DFT results

1. alpha-quartz SiO2 (P3221), As on Si's site next to interstitial O, charge 0, spin 1/2, about C1 symmetry: PBEsol on HSE06 geometries total net spin on arsenic atoms -0.02 electrons, total net spin on oxygen atoms 1.02 electrons, total net spin on silicon atoms 0.00 electrons
2. ZB gallium arsenide, N in an interstitial position (N_i), 0 charge state, S = 1/2, near-C2v symmetry: r²SCAN on HSE06 geometries total net spin on arsenic atoms 0.83 electrons, total net spin on gallium atoms 0.10 electrons, total net spin on nitrogen atoms 0.07 electrons